{"formula": "α-cristobalite SiO2(101) slab terminated by 4.9 single Si–OH groups per nm² of surface", "case": "etch step (*CH2)(*O)2SiF + H2O(g) → (*CH2)(*O)SiF(OH) + *OH (H2O breaking the Si-O back bond; CH2 in place of one of the site's O neighbours), 1.63 nm² cell", "xc": "transition-state theory on RPBE//r²SCAN+rVV10", "remark": "r2SCAN+rVV10 missed its lab check on barriers; a higher saddle may lie on the way", "log10 of the rate of crossing the barrier in s⁻¹ (from the gas at 1 Torr, per free site, 25 °C)": -24.7, "log10 of the rate of crossing the barrier in s⁻¹ (from the gas at 1 Torr, per free site, 250 °C)": -13.5, "log10 of the rate of crossing the barrier in s⁻¹ (from the gas at 1 Torr, per free site, 600 °C)": -7.4, "log10 of the rate constant of crossing the barrier in s⁻¹ (from the adsorbed state, 25 °C)": -19.1, "log10 of the rate constant of crossing the barrier in s⁻¹ (from the adsorbed state, 250 °C)": -6.0, "log10 of the rate constant of crossing the barrier in s⁻¹ (from the adsorbed state, 600 °C)": 0.9}
{"formula": "gas-phase ion-pair formation e⁻ + SnMe(CF3) → Sn(CF3)⁺ + CH3⁻ + e⁻", "xc": "PBE0-D3(BJ)//ωB97X-D3(BJ)", "remark": "not checked against measurements", "thermochemical threshold energy at 0 K [eV]": 10.14}
{"formula": "amorphous-phase InGaZnO4", "case": "O atom (bonded to 2 In, 1 Ga and 1 Zn; 3.75 Å from the defect) at an O vacancy (charge +2; the missing O was bonded to 1 In, 1 Ga and 1 Zn; nearest metals In at 2.1 Å, Ga at 2.3 Å, Zn at 2.4 Å, In at 3.0 Å and In at 3.4 Å)", "xc": "HSE06 on r²SCAN geometries", "remark": "such values missed their lab check; a learned potential made the glass", "quadrupole coupling C_Q of ¹⁷O [MHz]": -1.99}
{"formula": "SiCl4 on fluorinated α-Al2O3(0001) with a terminal F coverage of 5.1 nm⁻² and a bridging F coverage of 5.1 nm⁻²", "case": "coverage 0.73 per nm², intact", "xc": "r²SCAN+rVV10", "shortest nonbonded distance from adsorbate Cl to surface Al [Å]": 3.40, "largest change in Si-Cl bond length on adsorption [Å]": 0.022}